{"formula": "SiC", "sg": "No. 186", "case": "V dopant on the Si sublattice at the C core of the 90° Shockley partial on the basal plane, 4H polytype, Burgers vector 1/3⟨1-100⟩, line along ⟨11-20⟩, glide plane (0001), core structure: glide set, with the single-period reconstruction, one defect per 12.3 Å of line", "xc": "r²SCAN", "nearest-neighbour distance of V in the bulk, charge state 0 [angstrom]": 1.96, "net charge on the vanadium atom from Löwdin population analysis, for the bulk defect with total charge 0 [e]": 1.13, "m_Hirshfeld(V) in the bulk, q = 0 [μ_B]": 0.92, "relaxation volume in the bulk, charge state 0 [Å3]": 3.9}